When scandium boride (Sc3B) in P-6m2 is calculated with r²SCAN (remark: the magnetic order is undecided), the magnetic moment per atom is 0.39 μB/atom.
When Co4Sn5 in P-4c2 is calculated with r²SCAN, the magnetic moment per atom is 0.00 μB/atom.
When magnesium zinc beryllium nitride (MgZnBe4N4) in R3m is calculated with r²SCAN, the magnetic moment per atom is 0.00 μB/atom.
We ran r²SCANh on MoPO4 in P-1 and found that its magnetic moment per atom is 0.00 μB/atom.
When AuO2Sb in P21/c is calculated with r²SCAN+rVV10, the magnetic moment per atom is 0.00 μB/atom.
When Zr3MoN5 in C2/m is calculated with r²SCAN, the magnetic moment per atom is 0.00 μB/atom.
When zinc iron vanadium oxide (ZnFeVO4) in Imma is calculated with r²SCAN+U, the magnetic moment per atom is 0.43 μB/atom.
We ran PBEsol on tantalum ruthenium germanide (Ta3Ru4Ge) in Im-3m and found that its magnetic moment per atom is 0.00 μB/atom.
We ran r²SCAN+rVV10 on FSSm in Cmme (remark: 4f moments left out) and found that its magnetic moment per atom is 0.00 μB/atom.
When aluminum niobium iridium telluride (AlNbIrTe5) in P1 is calculated with r²SCAN+rVV10, the magnetic moment per atom is 0.00 μB/atom.
We ran r²SCAN+U on lutetium nickel oxide (Lu2NiO4) in P-1 and found that its magnetic moment per atom is 0.00 μB/atom.
When Fe2O5SiSr in P63 is calculated with r²SCAN+U, the magnetic moment per atom is 0.00 μB/atom.
When GeB2Se5 in C2221 is calculated with r²SCAN+rVV10, the magnetic moment per atom is 0.00 μB/atom.
We ran r²SCAN+U on TiW2O6 in P21 and found that its magnetic moment per atom is 0.22 μB/atom.
When intermetallic Ag2IrGa in P2/m is calculated with r²SCAN, the magnetic moment per atom is 0.00 μB/atom.
We ran r²SCAN+rVV10 on nickel silver arsenide (Ni3AgAs3) in P2/m and found that its magnetic moment per atom is 0.00 μB/atom.
When Bi2O5S in P-1 is calculated with r²SCAN+rVV10, the magnetic moment per atom is 0.00 μB/atom.
We ran r²SCAN on CGaZr2 MAX phase and found that its magnetic moment per atom is 0.00 μB/atom.
We ran r²SCAN on barium vanadium carbide (BaVC) in P4/nmm and found that its magnetic moment per atom is 0.02 μB/atom.
We ran r²SCAN on thorium nitride (ThN) in P63/mmc and found that its magnetic moment per atom is 0.00 μB/atom.
When chromium fluoride (CrF3) in R-3c is calculated with PBE0, the magnetic moment per atom is 0.00 μB/atom.
We ran r²SCAN+rVV10 on Ag3SbO3 in P-3 and found that its magnetic moment per atom is 0.00 μB/atom.
When bismuth cadmium sulfide (Bi2CdS4) in C2/m is calculated with r²SCAN+rVV10, the magnetic moment per atom is 0.00 μB/atom.
We ran r²SCAN on TaCo3Ru4 in P-6m2 and found that its magnetic moment per atom is 0.00 μB/atom.
When BLiO2 in P41212 is calculated with r²SCAN, the magnetic moment per atom is 0.00 μB/atom.
We ran r²SCAN on tantalum nitride (Ta2N3) in Immm and found that its magnetic moment per atom is 0.00 μB/atom.
We ran r²SCAN+rVV10 on GaNbWS5 in P63mc and found that its magnetic moment per atom is 0.00 μB/atom.
When C2Fe4GeLu2Si in Pmma is calculated with r²SCAN, the magnetic moment per atom is 0.00 μB/atom.
When aluminum tin nitride (Al2Sn3N4) in R3m is calculated with r²SCAN+rVV10, the magnetic moment per atom is 0.00 μB/atom.
We ran r²SCAN on Sn6Ge in R-3 and found that its magnetic moment per atom is 0.00 μB/atom.
When Y2NiBi4 in Pccm is calculated with r²SCAN+rVV10, the magnetic moment per atom is 0.00 μB/atom.
When magnesium chromium sulfide (Mg2Cr2S5) in P-6m2 is calculated with r²SCAN+rVV10, the magnetic moment per atom is 0.00 μB/atom.